First-principles data

At the r2SCAN+rVV10 level, a surface O atom (bonded to 3 Al, and to Hf of the adsorbate; level with the adsorbate-free surface's top heavy atom; one of 3 alike) beside intact adsorbed Hf(NEtMe)4 on clean α-Al2O3(0001) slab (areal coverage of 0.73 per square nanometer) shows a shortest O–Al bond length of 1.78 Å, a longest O-Al bond distance of 1.97 Å and an O(surface)-Hf(adsorbate) bond distance of 2.38 Å.